First-principles data

When Na6ZnS4 [P63mc, no. 186] is calculated with PET-OMAD-S (machine-learned potential), the average volume per atom is 21.3 Å^3/atom.
We ran r²SCAN on Fe3Co2Ni [P4/mmm, no. 123] and found that its magnetic moment is 2.23 μB per atom.
When PbSiCSn [P3m1, no. 156] is calculated with r2SCAN+rVV10+SOC (remark: doubtful: it includes the strain energy of another functional's geometry), the formation energy is 0.41 eV atom⁻¹.
We ran GFN1-xTB (tight binding) on Ga2AlBAs4 [P3m1, no. 156] (-4.5% uniaxial deformation along [1-100]) and found that its E(ε) − E(0) is 12.28 meV atom⁻¹ and its uniaxial stress (+ tensile, − compressive) is -4.229 GPa.